Calculations on Li3Mn(PO4)2 [C2/c] with r2SCAN+U yield a formation energy of -2.50 eV/atom.
Calculations on CuInSTe [Cc, No. 9] with r2SCAN with spin–orbit coupling yield a r2SCAN gap with the coupling of 0.42 eV.
Calculations on Al₄Ba₃Cu₄ [I4̄3m, No. 217] with r²SCAN yield a plasma frequency of 2.45 eV, a rms Fermi velocity of 2.02 ×10⁵ m/s and a resistivity times mean free path of 20.0 ×10⁻¹⁶ Ω m².
With r²SCAN, we obtain for AlNi₉Zr₂ [P4/mmm, No. 123] a width of hyperbolic range of 0.00 eV and a mean interband ε2 from 800 to 2500 nm of 35.
Calculations on Br₆Cs₂RbTi [Pmmn, No. 59] with r2SCAN+U+rVV10 yield an energy above hull of 37 meV/atom and a density of 3.78 g/cm³.
With r²SCAN, we obtain for Sc3NiRh2Sn3 [P-62m] (remark: metallic, and in good metals electrons carry most of the heat) a bulk over shear modulus of 2.12, a longitudinal sound speed of 5.16 km/s, a transverse sound speed of 2.78 km/s, a mean sound speed of 3.10 km/s, a Debye temperature of 351 K and a minimum lattice thermal conductivity of 0.86 W/(m K).
With r2SCAN+rVV10, we obtain for AgBiBr4 [P2/m] a hole density of states mass of 4.4 m_e, an effective density of valence states at 300 K of 2.3e+20 per cm³ and a distance to the next valence band of 0.39 eV.
Calculations on Ca3Mg2Al9 [Immm] with r²SCAN yield a field gradient Vzz (Mg) of -0.40 ×10²¹ V/m², a field gradient's asymmetry (Mg) of 0.24, a quadrupole coupling size (Mg) of 1.95 MHz and a highest NQR line (Mg) of 0.577 MHz.
Calculations on Ge₂RhZr [Pbam, No. 55] with r²SCAN yield an absorption of a small sphere in water (400 to 700 nm) of 12 μm²/μm³ and an absorption of a small sphere in water (700 to 1350 nm) of 5.7 μm²/μm³.
Calculations on Rh₄ScY₃ [P4/mmm, No. 123] with r²SCAN (remark: metallic, and in good metals electrons carry most of the heat) yield a bulk over shear modulus of 3.09, a longitudinal sound speed of 4.74 km/s, a transverse sound speed of 2.26 km/s, a mean sound speed of 2.54 km/s, a Debye temperature of 283 K and a minimum lattice thermal conductivity of 0.72 W/(m K).
Calculations on CuHfNaS₃ [Cmcm, No. 63] with r²SCAN yield a cohesive energy with spin-orbit coupling of 4.69 eV/atom.
Calculations on Ni₄SnZr [F4̄3m, No. 216] with r²SCAN yield a formation energy of -0.36 eV/atom.
Calculations on AgCaP [Pnma, No. 62] with r²SCAN yield a shear modulus of 43.7 GPa, a Young's modulus of 109 GPa, a Poisson ratio of 0.25, a density of 4.96 g/cm³, a hydrostatic bulk modulus of 72.7 GPa and a universal anisotropy index of 0.06.
Calculations on H₃O₈VY₃ [P2₁/m, No. 11] with r2SCAN+U yield a bulk over shear modulus of 2.13, a longitudinal sound speed of 6.62 km/s, a transverse sound speed of 3.56 km/s, a mean sound speed of 3.97 km/s, a Debye temperature of 535 K and a minimum lattice thermal conductivity of 1.6 W/(m K).
With r²SCAN, we obtain for K₃NaO₈Os₂ [P3̄m1, No. 164] an electron mass (in the ab plane) of 9.0 m_e and an electron mass (along c) of 35 m_e.
Calculations on O₈RbScSe₂ [P3̄, No. 147] with r²SCAN yield a quadrupole coupling size (Sc) of 4.30 MHz, a highest NQR line (Sc) of 0.920 MHz, a field gradient Vzz (Se) of -6.74 ×10²¹ V/m² and a field gradient's asymmetry (Se) of 0.00.